Simulation summary

formula  symmetry  case  theory  remark  result
CdI2-type SiS2  P-3m1  +2.25% shear strain between [0001] and [1-100]  DD-RSH-CAM  -  computed direct band gap 3.114 eV
thortveitite-type Mg2As2O7  -  -  HSE06  -  conduction-band effective mass 0.41 mₑ
Fe4Sb4Se3S  P1  at 5 GPa  PBEsol  -  volume per atom 16.5 Å^3/atom
Mg6SSeTe4  P3m1  +3.38% shear strain between [0001] and [11-20]  PBEsol  -  hole effective mass (harmonic mean over directions) 0.550 mₑ; strain energy E_s 1.116 meV atom⁻¹; shear stress σ_s 0.349 GPa
D022 Al3Zr  I4/mmm  -  r2SCAN  -  bulk modulus B_0 110 GPa
HfCr3C2N2  R-3m  -  PET-OMat-S (machine-learned potential)  not the ground state  lowest zone-center optical phonon frequency (negative if imaginary) -93.59 1/cm
W3TaS5Te3  P3m1  -2.25% biaxial strain in the (0001) plane  r2SCAN+D3(BJ)  -  strain component in the direction normal to (0001) 0.778 %
CrCo2Ge  P4/mmm  +1.6% biaxial strain in the (110) plane  PBEsol  -  magnetic moment 1.00 μ_B/atom